amorphous SiO2 with 4.1 F per nm², etch step (*O)2SiF2 + H2O(g) → (*O)SiF2(OH) + *OH (H2O breaking the Si-O back bond), at the Si that starts bonded to F at 1.56, F at 1.58, O at 1.60 and O at 1.61 Å, whose 1.61 Å bond breaks, 1.45 nm² cell
functional: r2SCAN+rVV10
remark: this method missed its lab check on barriers; one patch of a glass that a learned potential made; one site of one small amorphous model; the surface is metastable, as it has a lower form
activation energy from the adsorbed state: 1.18 eV
energy of the transition state with respect to the infinitely separated reactants: 0.81 eV
reverse barrier: 0.90 eV
ΔE‡_overall (maximum of E_j − E_i with state j after state i): 1.18 eV